Calculated properties

| formula | case | method | remark | result |
|---|---|---|---|---|
| indium gallium oxide (amorphous, 1 In per 2 Ga) | O atom (bonded to 1 In and 2 Ga; 3.69 Å from the defect) at an O vacancy (charge +2; the missing O was bonded to 2 In and 2 Ga; nearest metals Ga at 2.3 Å, In at 2.4 Å, Ga at 2.4 Å, In at 2.4 Å and Ga at 3.3 Å) | r²SCAN | such values missed their lab check; a learned potential made the glass | ¹⁷O quadrupole coupling C_Q (eQV_zz/h) 5.68 MHz; quadrupole asymmetry parameter η 0.38 |
| amorphous mixed oxide of indium, gallium and zinc in the atomic proportions 2:3:1 | O atom (bonded to 2 In and 1 Ga; 3.70 Å from the defect) at an O vacancy holding one H (charge +1; as H on metal; the missing O was bonded to 2 In and 2 Ga; nearest metals Ga at 1.9 Å, Ga at 2.4 Å, In at 2.4 Å, In at 2.8 Å and In at 3.4 Å) | HSE06 on r²SCAN geometries | such values missed their lab check; a learned potential made the glass | ¹⁷O quadrupole coupling C_Q (eQV_zz/h) 6.77 MHz |